compound; space group; theory; result
LiRe2Rh3 intermetallic; #187; DFT (r2SCAN); "theoretical density 13.64 g/cm^3; energy relative to competing phases 92 meV/atom; energy of cohesion 5.60 eV/atom; DOS at EF 0.99 per eV per atom"
niobium oxide dichloride (NbOCl2); #5; rev-vdW-DF2; "theoretical density 3.68 g/cm^3; energy relative to competing phases -37 meV/atom"